Simulation summary

When an In atom (bonded to 5 O; 3.86 Å from the defect) at an O vacancy (charge 0; the missing O was bonded to 4 In; nearest metals In at 1.8 Å, In at 2.1 Å, In at 2.3 Å, In at 2.7 Å and Ga at 3.7 Å) in amorphous indium gallium oxide with an atomic In:Ga ratio of 2:1 is calculated with LAK on r2SCAN geometries (remark: such values missed their lab check, which had only other elements; a learned potential made the glass), the quadrupole coupling C_Q of ¹¹⁵In is 348 MHz.
When an In atom (neighbours O at 2.04, 2.09, 2.18, 2.19 and 2.33 Å; nearest metal Zn at 3.15 Å; 2.38 Å from the defect) at an O vacancy (charge +2; the missing O was bonded to 1 In, 1 Ga and 1 Zn; nearest metals Zn at 2.2 Å, In at 2.4 Å, Ga at 2.7 Å, Ga at 3.2 Å and Ga at 3.8 Å) in amorphous mixed oxide of indium, gallium and zinc in the atomic proportions 1:4:1 is calculated with LAK on r2SCAN geometries (remark: such values missed their lab check, which had only other elements; a learned potential made the glass), the quadrupole coupling C_Q of ¹¹⁵In is -344 MHz and the field-gradient asymmetry η is 0.78.
We ran HSE06 on r2SCAN geometries on an In atom (with a share of the trapped electrons; neighbours O at 2.10, 2.16 and 2.29 Å; nearest metal In at 2.99 Å; 2.49 Å from the defect) at interstitial H (charge -1; as a hydroxyl; nearest metals In at 2.5 Å, In at 2.6 Å, Ga at 2.6 Å, In at 2.6 Å and In at 2.8 Å) in amorphous In-Ga-Zn oxide (In:Ga:Zn = 3:2:1) (remark: such values missed their lab check, which had only other elements; a learned potential made the glass; it may ionize in a larger cell; metals trap two of the electrons, and in HSE06 such forms are almost never as stable as charge +1) and found that its quadrupole coupling C_Q of ¹¹⁵In is 346 MHz and its field-gradient asymmetry η is 0.50.
When an In atom (bonded to 5 O and 1 H; to 6 O without the defect; 2.18 Å from the defect) at an O vacancy holding one H (charge +1; as H on metal; the missing O was bonded to 3 In and 1 Ga; nearest metals Ga at 2.0 Å, In at 2.1 Å, In at 2.2 Å, In at 2.4 Å and In at 3.6 Å) in amorphous indium gallium oxide with an atomic In:Ga ratio of 3:1 is calculated with r2SCAN (remark: such values missed their lab check, which had only other elements; a learned potential made the glass), the quadrupole coupling C_Q of ¹¹⁵In is 221 MHz and the field-gradient asymmetry η is 0.29.
When an In atom (bonded to 5 O; 3.05 Å from the defect) at an O vacancy (charge +2; the missing O was bonded to 2 In and 1 Zn; nearest metals Zn at 2.3 Å, In at 2.3 Å, In at 2.8 Å, In at 3.1 Å and In at 3.2 Å) in amorphous mixed oxide of indium, gallium and zinc in the atomic proportions 2:1:3 is calculated with r2SCAN (remark: such values missed their lab check, which had only other elements; a learned potential made the glass), the quadrupole coupling C_Q of ¹¹⁵In is 277 MHz and the field-gradient asymmetry η is 0.40.
We ran r2SCAN on an In atom (bonded to 5 O at 2.07 to 2.15 Å) in amorphous indium zinc oxide with an atomic In:Zn ratio of 5:1 (defect-free, quenched sample 3) (remark: such values missed their lab check, which had only other elements; a learned potential made the glass) and found that its quadrupole coupling C_Q of ¹¹⁵In is 191 MHz and its field-gradient asymmetry η is 0.24.
When an In atom (bonded to 5 O; 2.88 Å from the defect) at an O vacancy holding two H (charge +2; as one H on metal and a hydroxyl; the missing O was bonded to 2 In and 2 Zn; nearest metals Zn at 2.2 Å, In at 2.2 Å, Zn at 2.3 Å, In at 2.6 Å and In at 2.9 Å) in amorphous In-Zn oxide (In:Zn = 2:1) is calculated with HSE06 on r2SCAN geometries (remark: such values missed their lab check, which had only other elements; a learned potential made the glass; includes a lasting rearrangement of the glass), the quadrupole coupling C_Q of ¹¹⁵In is -316 MHz.
When an In atom (bonded to 6 O; to 5 O without the defect; 1.97 Å from the defect) at an O vacancy (charge +2; the missing O was bonded to 2 In and 2 Zn; nearest metals In at 2.0 Å, In at 2.2 Å, Zn at 2.6 Å, Zn at 2.9 Å and Zn at 3.1 Å) in amorphous mixed oxide of indium, gallium and zinc in the atomic proportions 3:1:1 is calculated with LAK on r2SCAN geometries (remark: such values missed their lab check, which had only other elements; a learned potential made the glass; includes a lasting rearrangement of the glass), the quadrupole coupling C_Q of ¹¹⁵In is 175 MHz.
We ran LAK on r2SCAN geometries on an In atom (bonded to 6 O; 3.61 Å from the defect) at interstitial H (charge -1; as H on metal; nearest metals Ga at 1.8 Å, In at 1.9 Å, In at 3.0 Å, In at 3.6 Å and In at 3.7 Å) in amorphous indium gallium oxide with an atomic In:Ga ratio of 1:1 (remark: such values missed their lab check, which had only other elements; a learned potential made the glass; usually not the lowest form at this charge; includes a lasting rearrangement of the glass) and found that its quadrupole coupling C_Q of ¹¹⁵In is 238 MHz.
We ran r2SCAN on an In atom (bonded to 6 O; 2.71 Å from the defect) at interstitial H (charge +1; as a hydroxyl; nearest metals In at 2.5 Å, In at 2.5 Å, In at 2.6 Å, In at 2.7 Å and In at 3.5 Å) in amorphous indium zinc oxide with an atomic In:Zn ratio of 1:2 (remark: such values missed their lab check, which had only other elements; a learned potential made the glass; includes a lasting rearrangement of the glass; the sign means little, as η is near 1) and found that its quadrupole coupling C_Q of ¹¹⁵In is 150 MHz and its field-gradient asymmetry η is 0.96.